Computed values

## Mg4In3 [P6_3/m], Cu incorporated on the Mg sublattice (CuMg) (next to 9 In and 3 Mg), 1 out of 16
DFT (PBEsol) results
DOS within ~0.4 eV of EF: 0.393 states/eV per atom